Computed values

According to r²SCAN+rVV10, the reaction [C4H9O3P]H* + HfCp(NMe2)3 → [C4H9O3P]Hf(C5H5)(NMe2)2* + HNMe2 (HfCp(NMe2)3 = (cyclopentadienyl)tris(dimethylamido)hafnium) at a full inhibitor layer of butylphosphonic acid (bound by BuPO3H2 + OH* → PC4H10O3* + H2O; 3.4 per nm²), less one molecule per cell, on a-SiO₂ slab with 4.1 surface OH per nm² (supercell area of 1.45 nm²) (remark: not checked against measurements; one patch of a glass that a learned potential made; the slab has a lower form) has an adsorbed-product state energy with respect to the isolated reactants of -1.81 eV and a reaction energy including product desorption, relative to the separated reactants of -1.21 eV.
At the r2SCAN meta-GGA level, C on Ge's site next to N on Ge's site in diamond-cubic Ge (space group Fd-3m) (at the measured lattice, charge -3, atom: Ge with 1 N at 1.87 Å and 3 Ge at 2.44 to 2.45 Å, 1.9 Å from the defect) shows a net Bader charge on Ge in the ground state of 0.46 e and a change in Ge Bader charge relative to the perfect crystal of 0.46 e.